Simulation summary

At the r²SCAN+rVV10 level, Rb2Sr2US6 in C2/m shows a Sr quadrupolar coupling constant CQ (absolute value) of 25.4 MHz, a highest Sr NQR frequency of 4.23 MHz, a principal component of the electric field gradient at the uranium site of 4.48 ×10²¹ V/m² and a U quadrupolar asymmetry parameter ηQ of 0.01.
At the HSE level, hydroxylborite (Mg₃(BO₃)(OH)₃) shows a computed VBM–CBM gap of 5.30 eV.
At the r²SCAN level, YbHfO₃ in Pnma, #62 shows a first-neighbor distance r(Hf–O) of 2.09 Å and a first-neighbor distance r(Yb–O) of 2.32 Å.
At the r²SCAN level, LaZr₉O₂₀ in P1, #1 shows a C45 of -5.1 GPa, a C46 of -17.1 GPa and a C56 of -8.3 GPa.
According to r²SCAN, Mn₄ZnC₂P in P-6m2, #187 has a real dielectric function ε1(633 nm) of 5.7 and an imaginary part of the dielectric function at 633 nm of 27.
At the r²SCAN level, HfNb8 in C2/m shows an imaginary part of the interband dielectric function at 0.5 eV of 145, an imaginary part of the interband dielectric function at 0.75 eV of 61, an imaginary part of the interband dielectric function at 1 eV of 29, an imaginary part of the interband dielectric function at 1.25 eV of 20, an imaginary part of the interband dielectric function at 1.5 eV of 18 and an imaginary part of the interband dielectric function at 2 eV of 15.
According to r²SCAN, Re₂Co₂₁B₆ in Fm-3m, #225 has an unscreened free-electron (Drude) plasma energy of 2.04 eV, a lowest volume plasmon energy Ep of 22.93 eV, a plasmonic FOM (−Re ε/Im ε) at 633 nm of 0.05, an αs (opaque sample) of 38 %, a daylight transmittance of a 10 nm film of 16 % and an absorptive part ε2 of the interband dielectric function averaged from 800 to 2500 nm of 58.
At the r²SCAN level, Zr₂Nb₂Au in I4/mmm, #139 shows a mean Bader atomic volume of zirconium of 16.0 Å3, a mean Bader atomic volume of niobium of 20.2 Å3 and a mean Bader atomic volume of gold of 25.6 Å3.